DFT results

[RPBE at r2SCAN's lattice] alpha-quartz SiO2 in P3221, B on Si's site next to interstitial Cu, charge 0, C1 symmetry, local vibrational mode: the 2nd highest of 4, in a phonon gap (remark: its lab check passed, but had no case like this): harmonic frequency = 927 1/cm
[PBEsol] (0001)-oriented β-Si₃N₄ with 6.0 NH₂ and 6.0 NH surface species per nm², band of the bend of NH bonded to two Si (mixed with the antisymmetric Si-N stretch of NH bonded to two Si; the higher in wavenumber of 2 such; one mode per cell) at the reacting site after the step N-H* + MoCl5 → N-MoCl4* + HCl, 1.5 nm² supercell (remark: such values missed their lab check in r2SCAN+rVV10; the product may have lower forms): harmonic vibrational frequency = 1129 1/cm
[r2SCAN+rVV10] Si(110) covered with hydrogen except at the reacting site, gain peak (mostly the Si-H stretch of SiH bonded to three Si) in the infrared difference spectrum (after less before, reacting groups only, field normal to the surface, 20 cm-1 line width) of the step SiH2Cl2(g) → SiHCl2* + H* (at two bonded surface atoms (bare Ge and bare Ge)), 1.3 nm² supercell (remark: the product may have lower forms): harmonic vibrational frequency = 2167 1/cm
[r2SCAN+rVV10] hydroxyl-terminated monoclinic HfO₂(1̄11) with 2.3 terminal and 2.3 bridged OH per nm², band of the O-H stretch of hydrogen-bonded OH bonded to two Hf (the higher in wavenumber of 2 such; one mode per cell) at the reacting site after the step O-H* + Hf(OMe)4 → O-Hf(OMe)3* + MeOH, 1.3 nm² supercell (remark: such values missed their lab check in r2SCAN+rVV10; the product may have lower forms): harmonic vibrational frequency = 3475 1/cm, harmonic wavenumber with deuterium substituted for hydrogen = 2531 1/cm
[RPBE at r2SCAN's lattice] 4H-SiC in P6₃mc, complex formed by a S atom occupying a C lattice site and interstitial H (S(C)–Hᵢ), 4H polytype, charge +1, Cs symmetry, local vibrational mode: the highest of 3, mainly a stretch of Si-H: harmonic frequency = 2097 1/cm
[rev-vdW-DF2] H–Ge(100)(2×1) with one Ge–H bond per dimer atom, band of the bend of GeH bonded to three Ge (8 modes per cell) at the reacting site after the step Ge-H* + Hf(NEtMe)4 → Ge-Hf(NEtMe)3* + HNEtMe, 1.3 nm² supercell (remark: the product may have lower forms): harmonic vibrational frequency (intensity-weighted average) = 522 1/cm
[PBEsol at r2SCAN's lattice] anatase (TiO₂), complex formed by interstitial H and interstitial H (Hᵢ–Hᵢ), charge +2, C2h symmetry, local vibrational mode: the 2nd highest of 4, shared by the defect's H and H: harmonic frequency = 3411 1/cm
[PBEsol at r2SCAN's lattice] sapphire (Al₂O₃), complex formed by an Y atom occupying an Al lattice site and interstitial H (Y(Al)–Hᵢ), charge +1, C1 symmetry, local vibrational mode: the 2nd highest of 3, a bend or wag of H across its bond to O: harmonic frequency = 1242 1/cm
[HSE06 at r2SCAN's lattice] monoclinic ZrO₂, complex formed by an Al atom occupying a Zr lattice site and a C atom occupying an O lattice site (Al(Zr)–C(O)), charge +3, at a 3-fold site of O, C1 symmetry, local vibrational mode: the 3rd highest of 3 (remark: its lab check passed, but had no case like this; may lie within the host's longitudinal optical band): harmonic frequency = 838 1/cm
[PBEsol at r2SCAN's lattice] hexagonal GaN, complex formed by a Si atom occupying a Ga lattice site and a native N interstitial (Si(Ga)–Nᵢ), charge 0, Cs symmetry, local vibrational mode: the highest of 11: harmonic frequency = 1145 1/cm
[r2SCAN+rVV10] AlN(101̄0) passivated with one NH₂ group on every outermost Al and one H atom on every outermost N, loss peak (mostly the scissor of NH2 bonded to Al) in the infrared difference spectrum (after less before, reacting groups only, field normal to the surface, 20 cm-1 line width) of the step N-H* + HfCl4 → N-HfCl3* + HCl, 0.9 nm² supercell (remark: noisy force constants; the product may have lower forms): harmonic vibrational frequency = 1557 1/cm
[r2SCAN] zinc-blende AlAs in F-43m, interstitial H, charge +1, Cs but nearly C3v symmetry, local vibrational mode: the 3rd highest of 6 (remark: less sure, as it changed much in a smaller cell; may lie within the host's longitudinal optical band): harmonic frequency = 417 1/cm, harmonic vibrational frequency of the deuterated defect (H → D) = 408 1/cm
[ωB97X-D3(BJ)] gaseous Sr(OH)⁻, singlet, anion of: hydroxostrontium: harmonic frequency 1 of 4 (lowest to highest) = 272 1/cm, harmonic frequency 2 of 4 (lowest to highest) = 276 1/cm, harmonic frequency 3 of 4 (lowest to highest) = 457 1/cm, harmonic frequency 4 of 4 (lowest to highest) = 3984 1/cm